B3LYP-D4/C-PCM with 12 explicit outer waters run on [V(OH)(H2O)5]2+ (solvent: water), octahedral, S = 1 finished: average V–OH bond length = 1.862 Å, average V–Ow bond distance = 2.078 Å, mean number of H-bonds donated by the solute to the outer waters = 10.3, average hydrogen-bond number ⟨NHB⟩ (donor: outer waters, acceptor: solute) = 3